| Compound | Symmetry | Theory | Result |
|---|---|---|---|
| tetragonal Ca2PdZn4Ge3 | P-4m2 | r²SCAN | plasma energy ħω_p 4.16 eV; √⟨v_F²⟩ 6.46 ×10⁵ m/s; resistivity–mean free path product (ρλ) 20.4 ×10⁻¹⁶ Ω m²; lowest plasma frequency ω_p 2.94 eV; max. plasma freq. 4.65 eV; resistivity × MFP along the best axis 16.4 ×10⁻¹⁶ Ω m² |
| orthorhombic CaLaRhGa | Amm2 | r²SCAN | plasma energy ħω_p 3.21 eV; √⟨v_F²⟩ 3.80 ×10⁵ m/s; resistivity–mean free path product (ρλ) 19.2 ×10⁻¹⁶ Ω m²; lowest plasma frequency ω_p 2.56 eV; max. plasma freq. 3.88 eV; resistivity × MFP along the best axis 14.4 ×10⁻¹⁶ Ω m² |
| trigonal La6Co2Pd | P-31m | r2SCAN+rVV10 | plasma energy ħω_p 2.94 eV; √⟨v_F²⟩ 3.24 ×10⁵ m/s; resistivity–mean free path product (ρλ) 19.8 ×10⁻¹⁶ Ω m²; lowest plasma frequency ω_p 2.81 eV; max. plasma freq. 3.20 eV; resistivity × MFP along the best axis 16.7 ×10⁻¹⁶ Ω m² |
| monoclinic Ni3Pt2 | P2_1/m | r²SCAN | plasma energy ħω_p 5.46 eV; √⟨v_F²⟩ 4.43 ×10⁵ m/s; resistivity–mean free path product (ρλ) 8.80 ×10⁻¹⁶ Ω m²; lowest plasma frequency ω_p 4.68 eV; max. plasma freq. 6.56 eV; resistivity × MFP along the best axis 6.18 ×10⁻¹⁶ Ω m² |
| cubic Ir4SnBi12 | Im-3 | r2SCAN+rVV10 | plasma energy ħω_p 2.98 eV; √⟨v_F²⟩ 5.66 ×10⁵ m/s; resistivity–mean free path product (ρλ) 32.6 ×10⁻¹⁶ Ω m² |
| hexagonal Sr2ZnGeSi2 | P6_3/mmc | r²SCAN | plasma energy ħω_p 3.14 eV; √⟨v_F²⟩ 5.60 ×10⁵ m/s; resistivity–mean free path product (ρλ) 29.6 ×10⁻¹⁶ Ω m²; lowest plasma frequency ω_p 1.07 eV; max. plasma freq. 3.77 eV; resistivity × MFP along the best axis 21.3 ×10⁻¹⁶ Ω m² |
| monoclinic Mg6RhAg3 | P2_1/m | r²SCAN | plasma energy ħω_p 5.41 eV; √⟨v_F²⟩ 7.69 ×10⁵ m/s; resistivity–mean free path product (ρλ) 13.7 ×10⁻¹⁶ Ω m²; lowest plasma frequency ω_p 4.91 eV; max. plasma freq. 6.03 eV; resistivity × MFP along the best axis 11.5 ×10⁻¹⁶ Ω m² |
| Pd12GaSn3 | P4/mmm | r²SCAN | plasma energy ħω_p 3.19 eV; √⟨v_F²⟩ 3.12 ×10⁵ m/s; resistivity–mean free path product (ρλ) 17.9 ×10⁻¹⁶ Ω m²; lowest plasma frequency ω_p 3.10 eV; max. plasma freq. 3.24 eV; resistivity × MFP along the best axis 17.6 ×10⁻¹⁶ Ω m² |